Calculated properties

- tetragonal Cu2 Sc1 Si2 (space group I4/mmm, tetragonal), (103) surface: r2SCAN workfunction 4.50 eV
- tetragonal Eu1 Ga4 (space group I4/mmm, tetragonal), (100) surface: r2SCAN workfunction 3.93 eV
- trigonal Co2 Cu1 Ge2 (space group P3m1, trigonal), (11-20) surface: r2SCAN workfunction 4.73 eV
- orthorhombic B3 Fe1 Rh6 (space group Cmc21, orthorhombic), (310) surface: r2SCAN workfunction 4.94 eV
- hexagonal Pb3 Zr5 (space group P63/mcm, hexagonal), (0001) surface: r2SCAN workfunction 3.32 eV
- orthorhombic Pt1 Sc2 (space group Pnma, orthorhombic), (102) surface: r2SCAN workfunction 3.02 eV
- tetragonal Ga1 Ni1 Ta4 (space group P4/nbm, tetragonal), (112) surface, no spin: r2SCAN workfunction 4.20 eV
- orthorhombic Au1 Ca1 (space group Cmcm, orthorhombic), (150) surface: r2SCAN workfunction 2.95 eV
- LaCu (space group Pnma), (101) surface: r2SCAN workfunction 2.37 eV
- tetragonal Os4 Ta1 Ti5 (space group P4/mmm, tetragonal), (105) surface: r2SCAN workfunction 4.65 eV
- orthorhombic Hf3 Mo1 Zn2 (space group Cmmm, orthorhombic), (132) surface: r2SCAN workfunction 4.27 eV
- Ni2GeP (space group Pbcm), (212) surface, no spin: r2SCAN workfunction 5.01 eV
- hexagonal Sn4 Zr5 (space group P63/mcm, hexagonal), (11-20) surface: r2SCAN workfunction 3.98 eV
- orthorhombic Ag4 Al4 Sc3 (space group Immm, orthorhombic), (100) surface: r2SCAN workfunction 3.55 eV
- orthorhombic As1 Rh1 Ti1 (space group Pnma, orthorhombic), (112) surface: r2SCAN workfunction 4.44 eV
- Th2NiP2 (space group P63/mmc), (11-28) surface, no spin: r2SCAN workfunction 3.02 eV
- orthorhombic As1 Cu1 Te1 (space group Pnma, orthorhombic), (100) surface: r2SCAN+rVV10 workfunction 4.46 eV
- monoclinic C6 Ti5 V1 (space group C2/m, monoclinic), (131) surface: r2SCAN workfunction 4.29 eV
- ScPd2Si2 (space group I4/mmm), (114) surface: r2SCAN workfunction 4.35 eV
- hexagonal titanium monosulfide (space group P-6m2, hexagonal), (11-20) surface: r2SCAN workfunction 3.63 eV
- Hf3TiN4 (space group Cmmm), (021) surface: r2SCAN workfunction 2.18 eV
- tetragonal Al2 Ce1 Pd2 (space group P4/nmm, tetragonal), (112) surface: r2SCAN workfunction 3.73 eV
- tetragonal B2 Fe3 (space group P4/mbm, tetragonal), (301) surface: r2SCAN workfunction 4.78 eV
- Heusler ScAu2Al, (331) surface: r2SCAN workfunction 4.33 eV
- FeSbTe (space group P21/c), (11-1) surface: r2SCAN workfunction 4.75 eV
- tetragonal dichromium boride, (112) surface, no spin: r2SCAN workfunction 4.03 eV; vs observed: Cr2B (phase not stated): work function 2.46 eV (thermionic emission)
- CoPd7 (space group I4/mmm), (116) surface: r2SCAN workfunction 4.95 eV
- orthorhombic Gd3 Pd4 Zn4 (space group Immm, orthorhombic), (011) surface: r2SCAN workfunction 3.36 eV
- cubic perovskite strontium cobaltite, (110) surface: r2SCAN workfunction 5.75 eV
- orthorhombic Ba1 Co5 P3 (space group Cmcm, orthorhombic), (001) surface: r2SCAN workfunction 2.13 eV
- monoclinic Au1 Li1 Se2 (space group C2/m, monoclinic), (20-1) surface: r2SCAN+rVV10 workfunction 3.92 eV
- tetragonal Al1 Fe8 (space group I4/mmm, tetragonal), (101) surface: r2SCAN workfunction 4.03 eV